Simulation summary

Q: What does DFT (LDA) give for trigonal HfP2O6F2 (P-3m1, trigonal) (remark: doubtful)?
A: The hole conductivity effective mass (directional harmonic mean) is 2.171 m₀.